Computed values

Formula  Case  Theory  Remark  Result
clean RuAl(110) surface  surface Ru atom (bonded to 6 Al and 4 Ru, and to Zn of the adsorbate; level with the adsorbate-free surface's top heavy atom; one of 2 alike) beside reacted ZnMe2 (split into CH3Zn (on Ru) and CH3 (on Al and Ru)), coverage 1.00 × 10¹⁴ cm⁻²  RPBE ΔSCF on r2SCAN+rVV10 geometries  its lab check passed, but had no case like this; its calibration, in a metal, may not carry over; other products may be lower  Ru 3d5/2 core-electron binding energy (CEBE) from E$_{F}$ on a scale anchored to one measured line 278.60 eV
bare Ru(0001)  surface Ru atom (bonded to 9 Ru, and to O and C of the adsorbate; level with the adsorbate-free surface's top heavy atom; one of 2 alike) beside the adsorbed product of the step Ru(dmbd)(CO)3 → Ru(dmbd)(CO)2* + CO* (dmbd = 2,3-dimethylbutadiene), coverage 0.99 per nm²  RPBE ΔSCF on r2SCAN+rVV10 geometries  its lab check passed, but had no case like this; the product may have lower forms  Ru 3d5/2 core-electron binding energy (CEBE) from E$_{F}$ on a scale anchored to one measured line 279.82 eV; Ru 3d5/2 binding energy shift relative to the substrate peak -0.17 eV